First-principles data

Calculations on InF [Pbcm] with QSGW with the vertex yield an Eg (QSGW with vertex corrections) of 1.80 eV and a minimum vertical gap Eg,dir at the vertex-corrected QSGW level of 2.19 eV. With B3LYP, we obtain for Ag₈LuLa₇O₁₆ [R3̄m, rhombohedral] a formation energy per atom of -2.5 eV atom⁻¹. Calculations on Al₃Pu₂Ge₃ [Pmmm, orthorhombic] with r2SCAN+rVV10 yield a maximum local magnetic moment of 4.92 Bohr magnetons, a μ_0M_s of 0.00 T, an abs(P(EF)) of 0.00 % and a FM stabilisation energy against the most favourable competing order of -298 meV per magnetic atom. With r2SCAN, we obtain for Co₆ScAs₄ [P6̄m2, hexagonal] a theoretical density of 8.17 g/cm^3, an energy relative to the most stable decomposition products of 58 meV per atom, a crystal binding energy relative to isolated atoms of 4.33 eV atom⁻¹ and an electronic DOS g(EF) of 0.40 per eV per atom.